Simulation summary

Cs2TeAt6 [I4/mmm]; DD-RSH-CAM; calculated E_gap: 1.73 eV
orthorhombic ZrFe5B2 [No. 71], spins ferromagnetic; r2SCAN; calculated E_gap: 0.00 eV
KGaSiS4 [C2]; HSE12s; calculated E_gap: 4.21 eV
Ta2Rh2GaAl [P-6m2]; HSE06; calculated E_gap: 0.00 eV
Cs2PbTe2 [Ibam], +2.4% biaxial strain in the (001) plane; PBEsol+D3(BJ); calculated E_gap: 1.62 eV
Au8Ag3 [C2/m], -3% biaxial strain in the (001) plane; LDA; calculated E_gap: 0.00 eV
rhombohedral BaCa3Rh6Cu2 [No. 160], -3.6% uniaxial strain along [0001], other dimensions held; r2SCAN; calculated E_gap: 0.00 eV
ZrSnPtS6 [P3m1]; HSE06; calculated E_gap: 1.34 eV